{"compound": "trigonal VPS3", "space_group": "P-31m, trigonal", "system": "orbitals: P S V", "method": "r²SCAN+rVV10", "energy cost of exfoliation per unit area (ΔE_exf) [meV/Å^2]": 16.6, "monolayer VBM P(s) fraction [%]": 0.0, "P p-projected share of the highest occupied states of the isolated monolayer [%]": 1, "monolayer VBM S(s) fraction [%]": 0.0, "S p-projected share of the highest occupied states of the isolated monolayer [%]": 15, "monolayer VBM V(s) fraction [%]": 1}
{"compound": "monoclinic ordered NbBr3.5Cl0.5", "space_group": "Cc, monoclinic", "method": "HSE", "theoretical direct band gap [eV]": 1.31}